First-principles data

tetragonal Zr₂Si (space group #140), Si-site Sn (Sn_Si), substituted fraction x = 1/8 by r2SCAN -> density of states within about 0.4 eV of the Fermi energy 0.533 states/eV per atom
orthorhombic Ni₃Sn₂Sb (space group #63) by PBEsol -> density of states within about 0.4 eV of the Fermi energy 0.479 states/eV per atom, G_H 57.50 GPa, VRH Young's modulus 150.5 GPa, Poisson's ratio (Hill) 0.309, polycrystalline longitudinal sound velocity 4.846 km s⁻¹, shear sound speed (polycrystalline) 2.548 km s⁻¹
monoclinic TiGeO₄ (space group #14), (001) facet, 7.4 Å thick layer by r2SCAN -> conduction band minimum below the vacuum level 4.6 eV
ZrIrP (space group Pnma), (100) surface, 6.5 Å film by r²SCAN+SOC (remark: doubtful: so small a gap may close between the k-points) -> calculated E_gap 0.0 eV
tetragonal ScFe₄Si₂ (space group #136), (001) facet, 5.6 Å thick layer by PET-OMat-S (machine-learned potential) -> surface formation energy 2.4 J m-2
tetragonal PtCu₃ (space group #139), (100) facet, 3.7 Å thick layer by PBEsol -> workfunction 5.1 eV
Nb2IrAl3 (space group P63/mmc) by SCAN -> density of states within about 0.4 eV of the Fermi energy 0.505 states/eV per atom
orthorhombic NiPdZn₁₀ (space group #44) by SevenNet-l3i5 (machine-learned potential) -> K_0 100 GPa
AlB2-type YB₂ (space group #191), Y-site Cr (Cr_Y), substituted fraction x = 1/8 by PBEsol -> substitution energy E_sub 1.4 eV
tetragonal MgGa₆Al (space group #123), neutral Mg-site vacancy (V_Mg), 32-atom cell, μ_i = μ_i(pure element) by LDA (remark: doubtful: it includes the strain energy of another functional's geometry) -> energy of formation 0.7 eV
rhombohedral Sc₂SbTe (space group #160), neutral Sc-site vacancy (V_Sc) (site 1 of 2), 28 atoms/cell by r2SCAN -> density of states within about 0.4 eV of the Fermi energy 0.450 states/eV per atom
InGa4AsSb4 (space group Cm), neutral Ga vacancy (site 2 of 4), 30-atom cell by r2SCAN -> mean radial displacement of the defect's first coordination shell (positive outward) -0.300 Å, largest displacement magnitude among host-lattice atoms 0.580 Å
orthorhombic ordered WS₀.₅Te₁.₅ (space group #31), neutral W-site vacancy (V_W) (next to 3 S and 3 Te), 24 atoms/cell by DD-RSH-CAM (remark: doubtful) -> calculated largest energy gap near the Fermi level 0.436 eV, calculated energy of the lowest unoccupied state relative to the highest occupied state 0.436 eV
hexagonal Mg₃Ir₂CuIn₃ (space group #189) by r2SCAN -> calculated E_gap 0.0 eV
orthorhombic ordered NbW₀.₅Mo₁.₅ (space group #65), (010) facet, 6.7 Å thick layer by HSE06 -> workfunction 4.7 eV
tetragonal HfRh₆Sn (space group #123), Sn-site Bi (Bi_Sn), substituted fraction x = 1/4 by r²SCAN+SOC -> substitution energy E_sub 1.2 eV
wurtzite-stannite Cu₂ZnSiS₄, Si-site Ga (Ga_Si), substituted fraction x = 1/4 by MACE-MPA-0 (machine-learned potential) -> substitution energy E_sub 0.0 eV
orthorhombic AgCu₂PS₄ (space group #31), Ag-site Ni (Ni_Ag), substituted fraction x = 1/4 by r2SCAN -> lattice parameter along the a axis 7.542 Å, b 6.237 Å, unit cell dimension c 6.147 Å, average distance from the dopant site to its 4 nearest neighbors 2.293 Å, volume change per atom -2.128 %
tetragonal Mg₂Au₃Bi (space group #123) by MS1 -> density of states within about 0.4 eV of the Fermi energy 0.363 states/eV per atom
trigonal Li₂ThAs₂ (space group #164), As-site Se (Se_As), substituted fraction x = 1/18 by HSE06 -> calculated largest energy gap near the Fermi level 1.439 eV, calculated energy of the lowest unoccupied state relative to the highest occupied state 0.000 eV
tetragonal CaRh₂GaGe (space group #107), (100) facet, 8.3 Å thick layer by SG4 -> density of states within about 0.2 eV of the Fermi energy 0.585 states/eV per atom
rhombohedral In₅Bi (space group #155) by HISS -> density of states within about 0.4 eV of the Fermi energy 0.394 states/eV per atom
orthorhombic ordered Ga₀.₇₅Al₀.₂₅P₀.₅As₀.₅ (space group #38), neutral O interstitial (Oᵢ), 32 atoms/cell by HSE06 -> calculated largest energy gap near the Fermi level 2.030 eV, calculated energy of the lowest unoccupied state relative to the highest occupied state 2.030 eV
tetragonal ordered Hf₀.₅Zr₀.₅PdCuIn (space group #115) by mTASK -> density of states within about 0.4 eV of the Fermi energy 0.364 states/eV per atom